Computed values

Zn2SnO4 (P4122) with Ce on 6.25% of the Zn sites (1.5×10²¹ cm⁻³), periodic array of neutral dopants, site beside 4 O, at the undoped r2SCAN lattice, site symmetry 2, no spin-orbit coupling
functional: LAK on r2SCAN geometries
remark: not checked against measurements
mean energy of the lowest majority-spin Ce f level in the conduction band (above the valence band edge): 3.02 eV
bottom of the lowest majority-spin Ce f level in the conduction band (above the valence band edge): 3.01 eV
top of the lowest majority-spin Ce f level in the conduction band (above the valence band edge): 3.02 eV
filling of the lowest majority-spin Ce f level in the conduction band: 100 %
share on Ce of the lowest majority-spin Ce f level in the conduction band: 99 %

α-Ga2O3 (R-3c) with Ce on 6.25% of the Ga sites (2.6×10²¹ cm⁻³), periodic array of neutral dopants, at the undoped r2SCAN lattice, no spin-orbit coupling
functional: LAK on r2SCAN geometries
remark: not checked against measurements; dopant states pin the Fermi level, so the carrier count is an estimate
mean energy of the lowest majority-spin Ce f level in the conduction band (above the valence band edge): 4.33 eV
bottom of the lowest majority-spin Ce f level in the conduction band (above the valence band edge): 4.27 eV
top of the lowest majority-spin Ce f level in the conduction band (above the valence band edge): 4.34 eV
filling of the lowest majority-spin Ce f level in the conduction band: 94 %
share on Ce of the lowest majority-spin Ce f level in the conduction band: 97 %